Calculated properties

r²SCAN run on Ta4NiGa in I422 finished: CIE L* = 76, CIE a* = 2, CIELAB yellow-blue coordinate b* = 1, chroma C* = 3